Calculated properties

GaAs (F-43m) with 6.25% of the Ga atoms replaced by Cd (1.4×10²¹ cm⁻³), periodically doped with neutral impurities, r2SCAN cell parameters from before doping, excluding SOC by TASK on r2SCAN geometries (remark: not checked against measurements) → dopant scattering potential for holes (rms matrix element times cell volume, between states 0.78 Å⁻¹ apart and 0.29 eV from the band edge) 100 eV Å³